First-principles data

According to DFT-LDA, monoclinic UAg<sub>2</sub>Tl<sub>2</sub>Se<sub>4</sub> (010) (space group No. 12) (6.3 Å slab) has a D(E) averaged from about 0.2 eV below to about 0.2 eV above E<sub>F</sub> of 0.401 states/eV per atom, a spin polarization ratio near the Fermi energy of 33.86 % and a maximum local spin moment of 0.586 Bohr magnetons.
At the N12 level, rhombohedral CoNi (10-11) (space group No. 166) (8.5 Å slab) shows a D(E) averaged from about 0.2 eV below to about 0.2 eV above E<sub>F</sub> of 1.269 states/eV per atom, a spin polarization ratio near the Fermi energy of -76.51 % and a maximum local spin moment of 1.685 Bohr magnetons.
At the r²SCAN+SOC level, cubic YScPt<sub>2</sub> (110) (space group No. 225) (9.5 Å slab) shows a D(E) averaged from about 0.2 eV below to about 0.2 eV above E<sub>F</sub> of 0.550 states/eV per atom.
According to GGA-PBEsol, hexagonal WRh<sub>3</sub> (10-10) (space group No. 194) (9.4 Å slab) has a D(E) averaged from about 0.2 eV below to about 0.2 eV above E<sub>F</sub> of 0.977 states/eV per atom.
According to rev-vdW-DF2, the (100) surface of La3PtTe2 (space group I4/mmm) (4.5 Å film) (remark: doubtful) has a D(E) averaged from about 0.2 eV below to about 0.2 eV above E<sub>F</sub> of 1.367 states/eV per atom.
At the GGA-PBEsol level, hexagonal MgSc<sub>2</sub>N (11-20) (space group No. 194) (8.0 Å slab) shows a D(E) averaged from about 0.2 eV below to about 0.2 eV above E<sub>F</sub> of 0.993 states/eV per atom.
According to DFT-LDA, tetragonal Mg<sub>3</sub>Au<sub>2</sub>Zn (101) (space group No. 123) (9.4 Å slab) has a D(E) averaged from about 0.2 eV below to about 0.2 eV above E<sub>F</sub> of 0.371 states/eV per atom.
According to r²SCAN, trigonal HfZr<sub>3</sub>Sb<sub>2</sub>P<sub>2</sub> (11-20) (space group No. 156) (5.7 Å slab) has a D(E) averaged from about 0.2 eV below to about 0.2 eV above E<sub>F</sub> of 0.230 states/eV per atom.
According to r²SCAN, tetragonal TaNbMo<sub>2</sub> (110) (space group No. 123) (6.8 Å slab) has a D(E) averaged from about 0.2 eV below to about 0.2 eV above E<sub>F</sub> of 1.065 states/eV per atom.
At the GGA-PBEsol level, B1 neptunium monoselenide (110) (10.1 Å slab) shows a D(E) averaged from about 0.2 eV below to about 0.2 eV above E<sub>F</sub> of 3.862 states/eV per atom, a spin polarization ratio near the Fermi energy of 88.47 % and a maximum local spin moment of 3.844 Bohr magnetons.
According to HSEsol, a (10-11)-oriented film of MgPd<sub>6</sub>Ga<sub>8</sub> (thickness ≈ 12 Å, indices referred to the ordered cell, Al substituted for the outermost Ga) has a D(E) averaged from about 0.2 eV below to about 0.2 eV above E<sub>F</sub> of 0.234 states/eV per atom.
According to r²SCAN+SOC, trigonal TbAl<sub>2</sub>Si<sub>2</sub> (space group No. 164) has a D(E) averaged from about 0.2 eV below to about 0.2 eV above E<sub>F</sub> of 1.133 states/eV per atom, a maximum local spin moment of 5.703 Bohr magnetons and a maximum magnitude of the site-projected orbital moment of 0.449 Bohr magnetons.
According to HSE, rhombohedral In<sub>3</sub>Ga<sub>2</sub>PSb<sub>4</sub> (space group No. 160) has a D(E) averaged from about 0.2 eV below to about 0.2 eV above E<sub>F</sub> of 0.043 states/eV per atom.
At the rVV10 level, a sheet of Mo4ReS9Te (space group Cm) (2 layers) shows a D(E) averaged from about 0.2 eV below to about 0.2 eV above E<sub>F</sub> of 0.482 states/eV per atom, a spin polarization ratio near the Fermi energy of 3.70 % and a maximum local spin moment of 0.290 Bohr magnetons.
According to r²SCAN, tetragonal Ti<sub>2</sub>WAl (110) (space group No. 123) (4.6 Å slab) has a D(E) averaged from about 0.2 eV below to about 0.2 eV above E<sub>F</sub> of 1.103 states/eV per atom.
At the AM05 level, trigonal NbV<sub>5</sub> (10-10) (space group No. 164) (14.8 Å slab) shows a D(E) averaged from about 0.2 eV below to about 0.2 eV above E<sub>F</sub> of 1.604 states/eV per atom.
According to mBEEF, orthorhombic Sc<sub>3</sub>As<sub>2</sub>S (space group No. 71) has a D(E) averaged from about 0.2 eV below to about 0.2 eV above E<sub>F</sub> of 0.292 states/eV per atom.
At the GGA-PBEsol level, orthorhombic V<sub>2</sub>AuS<sub>4</sub> (110) (space group No. 44) (15.3 Å slab) shows a D(E) averaged from about 0.2 eV below to about 0.2 eV above E<sub>F</sub> of 0.344 states/eV per atom.
According to HSEsol, a (101) film of Co2PtNi2Al5 (about 8 Å thick (on the ordered crystal's own axes), with Si for the outermost Al) has a D(E) averaged from about 0.2 eV below to about 0.2 eV above E<sub>F</sub> of 0.319 states/eV per atom, a spin polarization ratio near the Fermi energy of -7.99 % and a maximum local spin moment of 1.684 Bohr magnetons.
According to r²SCAN, the (100) surface of Sc2HfP2 (space group P4/mbm) (13.8 Å film) has a D(E) averaged from about 0.2 eV below to about 0.2 eV above E<sub>F</sub> of 0.800 states/eV per atom.
According to DFT-LDA, tetragonal SrAg<sub>2</sub>GeSi (100) (space group No. 107) (6.6 Å slab) has a D(E) averaged from about 0.2 eV below to about 0.2 eV above E<sub>F</sub> of 0.403 states/eV per atom.
At the MGGAC level, tetragonal Ca<sub>3</sub>Mg<sub>2</sub>Ag (110) (space group No. 123) (7.9 Å slab) shows a D(E) averaged from about 0.2 eV below to about 0.2 eV above E<sub>F</sub> of 0.675 states/eV per atom.
According to r²SCAN, tetragonal Mg<sub>7</sub>Sn (space group No. 139) has a D(E) averaged from about 0.2 eV below to about 0.2 eV above E<sub>F</sub> of 0.348 states/eV per atom.
According to GGA-PBEsol, rhombohedral NbMo<sub>6</sub> (space group No. 148) has a D(E) averaged from about 0.2 eV below to about 0.2 eV above E<sub>F</sub> of 0.534 states/eV per atom, a VRH shear modulus G of 118.9 GPa, a modulus of elasticity (Hill average) of 310.5 GPa, a C<sub>11</sub> of 415.9 GPa, a C<sub>12</sub> of 179.1 GPa and a C<sub>13</sub> of 200.8 GPa.